Calculated properties

Task: estimate the LDA result for anatase TiO2 co-doped with 1 Lu and 1 Ta on Ti sites per 16 formula units (lowest arrangement found, stress-free) (remark: the same calculation in r2SCAN+rVV10 missed its lab check; the rutile cell can't hold a distortion that may lower it; these methods wrongly put other TiO2 phases below rutile).
Answer: energy difference ΔE relative to the rutile structure -25.2 meV per formula unit

Task: estimate the LDA result for α-PbO2-type TiO2 with 1 Mg for Ti and 1 W for Ti in 16 formula units (lowest arrangement found, stress-free) (remark: the same calculation in r2SCAN+rVV10 missed its lab check; these methods wrongly put other TiO2 phases below rutile; the α-PbO2-type cell's phonons weren't tested).
Answer: energy difference ΔE relative to the rutile structure -8.9 meV per formula unit

Task: estimate the PBEsol result for α-PbO2-type TiO2 with 4 V for Ti and 1 Ti vacancy in 16 formula units (lowest arrangement found, stress-free) (remark: the same calculation in r2SCAN+rVV10 missed its lab check; these methods wrongly put other TiO2 phases below rutile; the α-PbO2-type cell's phonons weren't tested).
Answer: energy difference ΔE relative to the rutile structure -19.6 meV per formula unit

Task: estimate the PBEsol result for anatase TiO2 co-doped with 1 Gd and 1 Ta on Ti sites per 16 formula units (lowest arrangement found, stress-free) (remark: the same calculation in r2SCAN+rVV10 missed its lab check; the rutile cell can't hold a distortion that may lower it; these methods wrongly put other TiO2 phases below rutile).
Answer: energy difference ΔE relative to the rutile structure -50.6 meV per formula unit